DFT results

1. AgAuI2 (space group C2/m): PBEsol θD from elastic constants 101.6 K
2. Ag2HgGeS4 (space group I-4): PBEsol θD from elastic constants 203.3 K